Calculated properties

When manganese substituting for nickel (Mn_Ni) in CuNiTi₄ (P4/mmm) (1-in-4 replacement) is calculated with r2SCAN meta-GGA, the lattice constant a is 2.958 Å, the unit cell dimension c is 10.17 Å, the average of the 8 shortest interatomic distances from the doping site is 2.572 Å and the ΔV_atom/V_atom is -0.135 %.

We ran GGA-PBEsol on MoNiP (Pnma) and found that its lattice constant a is 5.727 Å, its b-axis lattice constant is 3.622 Å and its unit cell dimension c is 6.940 Å.

We ran r2SCAN meta-GGA on lead substituting for aluminum (Pb_Al) (site 3 of 7) in ordered Ga₀.₁₂₅Al₀.₈₇₅P₀.₅As₀.₅ (Cm) (dopant: Pb, 14.3%) and found that its lattice constant a is 17.69 Å, its b-axis lattice constant is 3.985 Å, its unit cell dimension c is 13.41 Å, its average of the 4 shortest interatomic distances from the doping site is 2.721 Å and its ΔV_atom/V_atom is 5.367 %.

When lithium substituting for zinc (Li_Zn) (site 1 of 2) in ZnAs₂ (P2₁/c) (1-in-8 replacement) is calculated with r2SCAN meta-GGA, the lattice constant a is 9.413 Å, the b-axis lattice constant is 7.754 Å, the unit cell dimension c is 7.816 Å, the average of the 4 shortest interatomic distances from the doping site is 2.444 Å and the ΔV_atom/V_atom is -0.056 %.

When Cu substituting for Ca in Ca2SnO4 (Pbam) (1 in 8) is calculated with HSE06 hybrid DFT, the lattice constant a is 5.719 Å, the b-axis lattice constant is 9.798 Å, the unit cell dimension c is 3.208 Å, the average of the 7 shortest interatomic distances from the doping site is 2.343 Å and the ΔV_atom/V_atom is -1.344 %.

When nitrogen substituting for oxygen (N_O) (next to 3 Sc) in Sc₂BaO₄ (Cmcm) (1-in-24 replacement) is calculated with r2SCAN meta-GGA, the lattice constant a is 3.256 Å, the b-axis lattice constant is 10.69 Å, the unit cell dimension c is 10.90 Å, the average of the 3 shortest interatomic distances from the doping site is 2.166 Å and the ΔV_atom/V_atom is 0.469 %.

We ran r²SCAN+D3(BJ) on ReTa₂S₅Se (Cm) and found that its lattice constant a is 5.665 Å, its b-axis lattice constant is 9.773 Å, its unit cell dimension c is 6.433 Å, its D_calc is 7.655 g/cm3, its mean nearest-neighbour (NN) spacing is 2.421 Å and its β angle of the conventional unit cell is 106.4 degrees.

We ran r2SCAN meta-GGA on Br substituting for O (site 3 of 4) in CaGa4O7 (C2/c) (1 in 14) and found that its lattice constant a is 13.43 Å, its b-axis lattice constant is 9.311 Å, its unit cell dimension c is 5.746 Å, its average of the 2 shortest interatomic distances from the doping site is 2.509 Å and its ΔV_atom/V_atom is 5.787 %.